Computed values

Within r2SCAN+rVV10, a free-standing ZrO2 slab (parent phase: polar orthorhombic Pca21, orientation: (111), cation layers: 5) (unpassivated film, lattice optimized in the film plane, pre-relaxation areas, c is the polar axis) (remark: the same calculation in HSE06 missed its lab check; the k-mesh can miss a band edge) is found to have an E_vac − E_VBM(bulk) at the positive polar surface of 6.66 eV and a depth of the bulk valence band maximum below the vacuum level of the negative polar face of 8.22 eV.
Within one-shot HSE06 on r2SCAN+rVV10 orbitals and geometries, a free-standing (111) film of 4 cation layers cut from polar orthorhombic (Pca21) HfO2 (polar axis c, bare) (remark: this method missed its lab check; the k-mesh can miss a band edge) is found to have an E_vac − E_VBM(bulk) at the positive polar surface of 7.27 eV and a depth of the bulk valence band maximum below the vacuum level of the negative polar face of 9.03 eV.